Computed values

rhombohedral LiBS<sub>2</sub> (No. 160) by MACE-MPA-0 (machine-learned potential) -> formation enthalpy -0.50 eV per atom
rhombohedral Sn<sub>2</sub>SSe (No. 166) by r²SCAN (remark: doubtful: it includes the strain energy of another functional's geometry) -> formation enthalpy -0.40 eV per atom